When the reaction O-H* + MoO2Cl2 → O-MoO2Cl* + HCl at a full inhibitor layer of acetic acid (bound by AcOH + OH* → C2H3O2* + H2O; 4.1 per nm²), less one molecule per cell, on amorphous TiO2 with 4.1 OH per nm² (1.46 nm² cell) is calculated with r2SCAN+rVV10 (remark: one patch of a glass that a learned potential made), the q_B(reacting O, TS) from Bader charge analysis is -1.19 e, the q_B(reacting H, TS) from Bader charge analysis is 0.55 e, the q_B(reacting Mo, TS) from Bader charge analysis is 2.56 e and the q_B(reacting Cl, TS) from Bader charge analysis is -0.62 e. We ran r2SCAN+rVV10 on the reaction O-[C3H9Si]* + Ru(EtCp)2 → O-Ru(EtCp)* + [C3H9Si]EtCp (Ru(EtCp)2 = bis(ethylcyclopentadienyl)ruthenium) at a full inhibitor layer of (dimethylamino)trimethylsilane (bound by SiMe3(NMe2) + H* → SiC3H9* + C2H7N; 2.5 per nm²), less one molecule per cell, on a-HfO2 (6.7 OH/nm²) (1.19 nm² cell) (remark: an unconfirmed saddle; one patch of a glass that a learned potential made) and found that its q_B(reacting O, TS) from Bader charge analysis is -1.21 e, its q_B(reacting Si, TS) from Bader charge analysis is 2.61 e, its q_B(reacting Ru, TS) from Bader charge analysis is 0.85 e and its q_B(reacting C, TS) from Bader charge analysis is -0.44 e. When the reaction O-H* + Ru(chd)(CO)3 → O-Ru(CO)3(chd·H)* (Ru(chd)(CO)3 = tricarbonyl(1,3-cyclohexadiene)ruthenium) at a full inhibitor layer of (dimethylamino)trimethylsilane (bound by SiMe3(NMe2) + H* → SiC3H9* + C2H7N; 2.8 per nm²), less one molecule per cell, on amorphous SiO2 with 4.1 OH per nm² (1.45 nm² cell) is calculated with r2SCAN+rVV10 (remark: one patch of a glass that a learned potential made; the slab has a lower form), the q_B(reacting O, TS) from Bader charge analysis is -1.51 e, the q_B(reacting H, TS) from Bader charge analysis is 0.29 e, the q_B(reacting Ru, TS) from Bader charge analysis is 0.97 e and the q_B(reacting C, TS) from Bader charge analysis is -0.19 e. When the reaction SiH3Me → SiH2Me* + H* (SiH3Me = methylsilane) on amorphous Al2O3 with 7.2 OH per nm² (1.11 nm² cell) is calculated with r2SCAN+rVV10 (remark: one patch of a glass that a learned potential made; the slab has a lower form), the q_B(reacting O, TS) from Bader charge analysis is -1.57 e, the q_B(reacting Al, TS) from Bader charge analysis is 2.57 e, the q_B(reacting Si, TS) from Bader charge analysis is 2.91 e and the q_B(reacting H, TS) from Bader charge analysis is -0.77 e. When the reaction [O]* + Mo(CO)6 → [O]Mo(CO)5* + CO at a full inhibitor layer of butanoic acid (bound by nPrCOOH → C4H7O* + O* + ½ H2; 3.9 per nm²) on bare molybdenum(110) (1.54 nm² cell) is calculated with r2SCAN+rVV10 (remark: an unconfirmed saddle), the q_B(reacting O, TS) from Bader charge analysis is -1.16 e, the q_B(reacting Mo, TS) from Bader charge analysis is 1.56 e and the q_B(reacting C, TS) from Bader charge analysis is 1.13 e. We ran r2SCAN+rVV10 on the etch step *InF4 + *O + HF(g) + HF(g) → *InF4-F + *O-H + HF(g) (HF splitting its H-F bond over InF4 and O, with a second HF as the proton's relay) on fluorinated bixbyite In2O3(111), with 10.1 F per nm² (1.78 nm² cell) (remark: the saddle covers only a later part of the step; the saddle may be that of another motion; the surface has many forms, and lower ones may exist) and found that its Bader charge of the reacting O atom in the activated complex is -1.22 e and its Bader charge of the reacting In atom in the activated complex is 2.12 e. We ran r2SCAN+rVV10 on the reaction O-H* + MoCl5 → O-MoCl4* + HCl at a full inhibitor layer of ethanol (bound by EtOH + OH* → C2H5O* + H2O; 5.6 per nm²), less one molecule per cell, on Cu2O(100) surface bearing 5.6 bridging OH groups per nm², representing the native oxide of copper (1.43 nm² cell) (remark: an unconfirmed saddle) and found that its q_B(reacting O, TS) from Bader charge analysis is -1.13 e, its q_B(reacting H, TS) from Bader charge analysis is 0.37 e, its q_B(reacting Mo, TS) from Bader charge analysis is 1.96 e and its q_B(reacting Cl, TS) from Bader charge analysis is -0.35 e. When the reaction [C5H6O2]H* + RuCpEt(CO)2 → [C5H6O2]Ru(C5H5)(CO)2* + C2H6 (RuCpEt(CO)2 = dicarbonyl(cyclopentadienyl)(ethyl)ruthenium) at a full inhibitor layer of acetylacetone (enol) (bound by Hacac → C5H7O2* + ½ H2; 2.5 per nm²) on bare Ru(0001) (1.57 nm² cell) is calculated with r2SCAN+rVV10, the q_B(reacting O, TS) from Bader charge analysis is -1.15 e, the q_B(reacting H, TS) from Bader charge analysis is 0.41 e, the q_B(reacting Ru, TS) from Bader charge analysis is 0.87 e and the q_B(reacting C, TS) from Bader charge analysis is -0.34 e.